DFT results

1. BaSrZr2O6 (P4/mmm), P4/mmm order with 33% unlike pairs: rigid-ion Morse (force field) (remark: doubtful: the cells may differ in a second way, such as a distortion that only some of them made, so their differences needn't come from the stated change) energy relative to the ordered Imm2 structure -0.856 meV atom⁻¹
2. Hg3S2Se (Cc): DFT-PBEsol energy relative to the ordered Imm2 structure -0.242 meV atom⁻¹